A neutral missing Ir atom (VIr) in Ti2IrCo2PtAl2 [No. 115] (cell size N_atoms = 32) was studied in DFT-PBEsol, where its average outward movement of the atoms coordinating the defect site equals -0.106 Å and its greatest distance moved by any host atom equals 0.156 Å.

A neutral missing Pd atom (VPd) (next to 12 Pd) in Pd7Cu [No. 225] (cell size N_atoms = 32) was studied in DFT-r2SCAN, where its average outward movement of the atoms coordinating the defect site equals -0.049 Å and its greatest distance moved by any host atom equals 0.049 Å.

A neutral Mg-on-Al antisite in CaMgAl4 [F-43m] (48-atom cell) was studied in DFT-r2SCAN, where its average outward movement of the atoms coordinating the defect site equals 0.062 Å and its greatest distance moved by any host atom equals 0.088 Å.

Within DFT-r2SCAN, a neutral missing In atom (VIn) (next to 2 As and 2 P) in In3PAsSb [No. 115] (cell size N_atoms = 24) is found to have an average outward movement of the atoms coordinating the defect site of -0.151 Å and a greatest distance moved by any host atom of 0.261 Å.

Within DFT-r2SCAN, a neutral missing As atom (VAs) (8-fold site) in BaSrZnAs2 [No. 36] (cell size N_atoms = 30) is found to have an average outward movement of the atoms coordinating the defect site of -0.006 Å and a greatest distance moved by any host atom of 0.167 Å.

A neutral missing Pd atom (VPd) (site 2 of 2) in Pd3AgS4 [No. 84] (cell size N_atoms = 32) was studied in DFT-r2SCAN, where its average outward movement of the atoms coordinating the defect site equals 0.010 Å and its greatest distance moved by any host atom equals 0.123 Å.

Within DFT-PBEsol, a neutral missing Cs atom (VCs) in CsAsH2 [No. 8] (cell size N_atoms = 48) is found to have an average outward movement of the atoms coordinating the defect site of -0.110 Å and a greatest distance moved by any host atom of 0.603 Å.

Within r2SCAN+D3(BJ), a neutral missing S atom (VS) (site 2 of 2) in AuSbS2 [No. 2] (cell size N_atoms = 32) is found to have an average outward movement of the atoms coordinating the defect site of -0.202 Å and a greatest distance moved by any host atom of 0.971 Å.

A neutral missing O atom (VO) (1-fold site) in RuCu2O5 [No. 12] (cell size N_atoms = 32) was studied in DFT-r2SCAN, where its average outward movement of the atoms coordinating the defect site equals 0.598 Å and its greatest distance moved by any host atom equals 0.816 Å.

Within DFT-r2SCAN, a neutral missing Ga atom (VGa) (site 1 of 2) in MgPt12Ga3 [No. 123] (cell size N_atoms = 32) is found to have an average outward movement of the atoms coordinating the defect site of -0.021 Å and a greatest distance moved by any host atom of 0.081 Å.

Within DFT-r2SCAN, a neutral missing vanadium atom (Va_V) (site 1 of 2) in V4C2PS [No. 187] (cell size N_atoms = 32) is found to have an average outward movement of the atoms coordinating the defect site of -0.004 Å and a greatest distance moved by any host atom of 0.071 Å.

Within DFT-r2SCAN, a neutral missing Sn atom (VSn) (site 3 of 3) in Sn3Ge5 [No. 8] (cell size N_atoms = 32) is found to have an average outward movement of the atoms coordinating the defect site of -0.179 Å and a greatest distance moved by any host atom of 0.607 Å.

Neutral antisite Tl on the Na sublattice (TlNa) (site 2 of 2) in Na2TlBiI6 [No. 146] (cell size N_atoms = 30) was studied in DFT-r2SCAN, where its average outward movement of the atoms coordinating the defect site equals 0.195 Å and its greatest distance moved by any host atom equals 0.243 Å.

A neutral Br vacancy (5-fold site) in Na2SnBr4 [Cmmm] (28-atom cell) was studied in DFT-HSE06, where its average outward movement of the atoms coordinating the defect site equals 0.062 Å and its greatest distance moved by any host atom equals 0.416 Å.

A neutral missing Sb atom (VSb) (site 1 of 2) in Al5AsSb4 [No. 44] (cell size N_atoms = 50) was studied in DFT-r2SCAN, where its average outward movement of the atoms coordinating the defect site equals -0.284 Å and its greatest distance moved by any host atom equals 0.908 Å.

A neutral missing Y atom (VY) (5-fold site) in YC [No. 12] (cell size N_atoms = 24) was studied in DFT-r2SCAN, where its average outward movement of the atoms coordinating the defect site equals 0.094 Å and its greatest distance moved by any host atom equals 0.146 Å.

Within DFT-r2SCAN, a neutral O vacancy (site 2 of 3) in CaBiO3 [C2/c] (40-atom cell) is found to have an average outward movement of the atoms coordinating the defect site of 0.089 Å and a greatest distance moved by any host atom of 0.722 Å.

Neutral antisite Ir on the Ta sublattice (IrTa) in Ta2IrB2 [No. 127] (cell size N_atoms = 30) was studied in DFT-r2SCAN, where its average outward movement of the atoms coordinating the defect site equals -0.015 Å and its greatest distance moved by any host atom equals 0.094 Å.

A neutral missing N atom (VN) in ScHfN2 [No. 194] (cell size N_atoms = 32) was studied in DFT-r2SCAN, where its average outward movement of the atoms coordinating the defect site equals 0.050 Å and its greatest distance moved by any host atom equals 0.062 Å.

A neutral missing Ag atom (VAg) in Co5NiAgCu [No. 3] (cell size N_atoms = 32) was studied in DFT-r2SCAN, where its average outward movement of the atoms coordinating the defect site equals -0.115 Å and its greatest distance moved by any host atom equals 0.170 Å.

A neutral missing Cs atom (VCs) in CsRhSe2 [No. 160] (cell size N_atoms = 28) was studied in DFT-r2SCAN, where its average outward movement of the atoms coordinating the defect site equals -0.043 Å and its greatest distance moved by any host atom equals 0.140 Å.

Within DFT-HSE06, neutral antisite S on the Se sublattice (SSe) (site 3 of 3) in Cd3ZnSSe3 [No. 6] (cell size N_atoms = 32) is found to have an average outward movement of the atoms coordinating the defect site of -0.086 Å and a greatest distance moved by any host atom of 0.090 Å.

Neutral antisite Ti on the In sublattice (TiIn) in HfTiInN [No. 164] (cell size N_atoms = 32) was studied in DFT-r2SCAN, where its average outward movement of the atoms coordinating the defect site equals -0.008 Å and its greatest distance moved by any host atom equals 0.053 Å.

Neutral antisite Pb on the Te sublattice (PbTe) in Pb4S3Te [No. 38] (cell size N_atoms = 32) was studied in DFT-r2SCAN, where its average outward movement of the atoms coordinating the defect site equals -0.004 Å and its greatest distance moved by any host atom equals 0.052 Å.

A neutral O vacancy (next to 1 Ta) in FeTa2O6 [C2/m] (36-atom cell) was studied in DFT-PBEsol, where its average outward movement of the atoms coordinating the defect site equals 0.045 Å and its greatest distance moved by any host atom equals 0.486 Å.

A neutral missing Zr atom (VZr) (9-fold site) in ZrRuSi [No. 9] (cell size N_atoms = 36) was studied in DFT-r2SCAN, where its average outward movement of the atoms coordinating the defect site equals -0.109 Å and its greatest distance moved by any host atom equals 0.394 Å.

Within DFT-HSE06, a neutral missing Au atom (VAu) in K2AuAgO4 [No. 38] (cell size N_atoms = 32) is found to have an average outward movement of the atoms coordinating the defect site of 0.102 Å and a greatest distance moved by any host atom of 0.231 Å.

Neutral antisite Nb on the Ti sublattice (NbTi) in TiNb3CN3 [No. 221] (cell size N_atoms = 32) was studied in DFT-r2SCAN, where its average outward movement of the atoms coordinating the defect site equals 0.057 Å and its greatest distance moved by any host atom equals 0.057 Å.

Within DFT-r2SCAN, a neutral Sc-on-Pt antisite (next to 1 Al, 5 Ga and 3 Sc) in Sc2Pt2Ga3Al [Cm] (32-atom cell) is found to have an average outward movement of the atoms coordinating the defect site of 0.103 Å and a greatest distance moved by any host atom of 0.343 Å.

A neutral missing C atom (VC) in Si3C [No. 164] (cell size N_atoms = 32) was studied in DFT-r2SCAN, where its average outward movement of the atoms coordinating the defect site equals -0.272 Å and its greatest distance moved by any host atom equals 1.403 Å.

Within DFT-r2SCAN, a neutral In vacancy (site 2 of 3) in Sc2RhIn8 [P4/mmm] (33-atom cell) is found to have an average outward movement of the atoms coordinating the defect site of -0.068 Å and a greatest distance moved by any host atom of 0.135 Å.

Within DFT-r2SCAN, neutral antisite Ag on the Au sublattice (AgAu) (site 4 of 4) in PdAu7Ag4 [No. 2] (cell size N_atoms = 24) is found to have an average outward movement of the atoms coordinating the defect site of -0.003 Å and a greatest distance moved by any host atom of 0.023 Å.